Simulation summary

Crystal; System; Theory; Remark; ΔQ (+2/0) [amu^½ Å]
an O vacancy near the interface of HfO2 on Ga-terminated GaAs(001); 2.3 Å into the amorphous HfO2 from interface 2, the lower cation-terminated (001) face of GaAs against HfO2, at a site bonded to 3 Hf; HSE; "one site in one model; one charge is only metastable; the defect moves or rebonds away from this site; not converged with the cell's size; a lower structure may be missing; this method missed its lab check; includes rebonding"; 21.7